Formula & Symmetry & Functional & Result \\
\hline
K2MnP & P4/nmm & DFT-r2SCAN & density 1.78 g/cm³; energy above competing phases 40 meV/atom; cohesive energy 2.56 eV/atom; states at Fermi level 0.41 per eV per atom \\
NaYF4 & P-6 & DFT-r2SCAN & magnetic moment 0.00 μB per atom \\